Simulation summary

Compound	Symmetry	Functional	Spin wave stiffness D [meV Å²]	Exchange stiffness parameter [pJ/m]
Sr₂MnCrO₆	P4/mmm	DFT-r2SCAN	1250	4.5
BaScV2O8	P-3m1	DFT-r2SCAN	617	1.2
A-site-ordered perovskite SrCu₃Ru₄O₁₂	-	DFT-r2SCAN	382	3.7
LiV6O13	C2/m	DFT-r2SCAN	251	2.2
NiPtO₂	R3̄m	DFT-r2SCAN	885	8.3
RhPd₆Pt₅	Immm	DFT-r2SCAN	526	6.5
Nb₂Co₃Ge	P6₃/mmc	DFT-r2SCAN	546	17
Sr3Fe2GaO9	P-3m1	DFT-r2SCAN	248	4.1